| crystal | space group | case | theory | remark | EA [eV] | lab value |
|---|---|---|---|---|---|---|
| rocksalt lead telluride | - | (001) facet, 19.3 Å film | HSE06@PBE | - | 3.5 | PbTe (Fm-3m): electron affinity = 4.7 eV |
| 3C-silicon carbide | - | (110) facet, 6.2 Å film, hydrogen-capped | HSE06@PBE | - | 2.3 | - |
| WSSe | P-3m1 | sheet, 5 layers | PBE0@PBE | doubtful | 3.1 | - |
| SnGeSiN$_{4}$ | P2$_{1}$/m, No. 11 | (010) facet, 4.7 Å film | DFT-LDA | - | 5.9 | - |
| ordered NaCl$_{0.8}$Br$_{0.2}$ | R$\bar{3}$m, No. 166 | (11$\bar{2}$0) facet, 8.0 Å film | DFT (PBEsol) | - | 2.0 | - |
| ilmenite-type ZnSnO3 | R-3 | (0001) surface, 14.0 Å film | PBEsol+D3(BJ) | - | 4.9 | - |
| MoSTe | - | neutral missing tellurium atom (VTe) in a sheet, 36-atom cell | hybrid DFT (HSE06) | doubtful | 3.7 | - |
| ordered GaTe$_{0.25}$Se$_{0.5}$S$_{0.25}$ | P2/m, No. 10 | sheet, 2 layers | PBE+D3(BJ) | - | 3.9 | - |
| C | Fd-3m | (111) surface, 18.6 Å film, hydrogen-capped | HSE06@PBE | - | 0.7 | - |
| AsBrCd2 | P3m1, trigonal | (11-20) surface, 8.3-Å-thick slab | PBE+D3(BJ) | - | 4.5 | - |
| HfO2 | P42/nmc | (100) surface, 14.4 Å film | DFT (PBE) | - | 2.0 | HfO2 (phase not stated): electron affinity = 2.5 eV |
| ordered Mg$_{0.5}$Zn$_{0.5}$Te | Pmn2$_{1}$, No. 31 | (100) facet, 4.5 Å film | DFT (PBE) | - | 3.0 | - |
| ordered Sn$_{0.25}$Si$_{0.75}$ | Pmn2$_{1}$, No. 31 | (100) facet, 4.0 Å film, hydrogen-capped | DFT-LDA | - | 3.1 | - |
| GeBi$_{2}$Te$_{4}$ | R$\bar{3}$m, No. 166 | sheet, 2 layers | DFT-LDA | - | 4.4 | - |
| MgSnSSe | R3m, No. 160 | (11$\bar{2}$0) facet, 7.8 Å film | HSE06@PBE | - | 3.1 | - |
| boron nitride | F$\bar{4}$3m, No. 216 | (110) facet, 6.4 Å film | PBE0@PBE | - | 3.4 | BN (cubic, F-43m): electron affinity = -0.3 eV |